* VGe2 [P6_222]: r²SCAN DOS within ~0.2 eV of E_F 0.594 states/eV per atom
* PtLaGe3 [P2/m], (100)-oriented surface, thickness t = 17.0 Å: r²SCAN electron work function 4.14 eV